DFT results

Ni2Ag3 [Immm, #71], at the lattice parameters of Ni2Cu3
functional: LDA
D(E) averaged from about 0.2 eV below to about 0.2 eV above EF: 0.824 states/eV per atom

La2Pt4Al3Si [P-4m2, #115]
functional: HSE06
D(E) averaged from about 0.2 eV below to about 0.2 eV above EF: 0.461 states/eV per atom

L10 NiPd [P4/mmm]
functional: LDA
D(E) averaged from about 0.2 eV below to about 0.2 eV above EF: 1.619 states/eV per atom
⟨vF⟩: 2.796 10⁵ m/s
near-EF spin polarization: -71.29 %
largest atomic spin magnetic moment: 0.777 μ_B

Ni2SnSb [P-6m2, #187]
functional: MS1
D(E) averaged from about 0.2 eV below to about 0.2 eV above EF: 0.466 states/eV per atom
⟨vF⟩: 6.946 10⁵ m/s

MoNi5Al4 [P4/mmm, #123], (001) plane strained biaxially by +1.5%
functional: PBEsol
D(E) averaged from about 0.2 eV below to about 0.2 eV above EF: 0.635 states/eV per atom
E_strained − E_unstrained: 2.195 meV/atom
mean in-plane stress (negative in compression): 2.314 GPa

Ga3AsBi2 [P4/mmm, #123]
functional: PBEsol
D(E) averaged from about 0.2 eV below to about 0.2 eV above EF: 0.451 states/eV per atom
GH: 19.06 GPa
Young's modulus (Voigt–Reuss–Hill average): 51.63 GPa
second-order elastic constant C11: 96.69 GPa
second-order elastic constant C12: 44.42 GPa
second-order elastic constant C13: 46.52 GPa

BaSbAs [P21/m, #11], uniaxial [001] strain of -0.5%
functional: r2SCAN
remark: doubtful
D(E) averaged from about 0.2 eV below to about 0.2 eV above EF: 0.292 states/eV per atom

Mg2Y3 [P4/mmm, #123], under 4.5 GPa
functional: r2SCAN
D(E) averaged from about 0.2 eV below to about 0.2 eV above EF: 1.192 states/eV per atom

K2NiCoH6 [P-3m1, #164]
functional: LDA
D(E) averaged from about 0.2 eV below to about 0.2 eV above EF: 0.467 states/eV per atom
near-EF spin polarization: -26.79 %
largest atomic spin magnetic moment: 0.206 μ_B

ordered Mo0.5W0.5RhCo2 [Amm2, #38]
functional: PBEsol
D(E) averaged from about 0.2 eV below to about 0.2 eV above EF: 0.744 states/eV per atom
near-EF spin polarization: -4.35 %
largest atomic spin magnetic moment: 0.479 μ_B

CoNi4Cu2 [C2/m]
functional: PBEsol+SOC
D(E) averaged from about 0.2 eV below to about 0.2 eV above EF: 1.223 states/eV per atom
largest atomic spin magnetic moment: 1.689 μ_B
maximum absolute site-resolved orbital moment m_orb: 0.083 μ_B

Zn8In [I4/mmm]
functional: MS-B86bl
remark: doubtful
D(E) averaged from about 0.2 eV below to about 0.2 eV above EF: 0.294 states/eV per atom